DFT results

| compound | system | theory | remark | log₁₀ of the Mo(110)-to-bare HfO2 uptake rate ratio at 250 °C | log₁₀ of the Mo(110)-to-bare HfO2 uptake rate ratio at 400 °C | log₁₀ of the Mo(110)-to-bare HfO2 uptake rate ratio at 550 °C |
|---|---|---|---|---|---|---|
| uncovered Mo(110) versus uncovered amorphous HfO2 | initial uptake of MoF6 with no inhibitor, precursor at 10 Pa | transition-state theory on rev-vdW-DF2//r2SCAN+rVV10 (no better than guessing on published processes) | this method missed its lab check on sticking probabilities; first steps on ideal surfaces, not a film's selectivity; one patch of a glass that a learned potential made; this approach missed its lab check on selectivity; uptake on Mo(110) may be too high; uptake on bare HfO2 may be too high | 0.0 | 0.0 | 0.0 |